First-principles data

Task: estimate the r²SCAN with semicore states result for an O atom (bonded to 1 In, 1 Ga and 1 Zn at 1.86 to 2.22 Å) in a-InGaZnO₄ obtained at a quenching rate of 270 K ps⁻¹ (defect-free, melt-quenched sample 7) (remark: such values missed their lab check; a learned potential made the glass).
Answer: ¹⁷O quadrupole coupling C_Q (eQV_zz/h) 3.93 MHz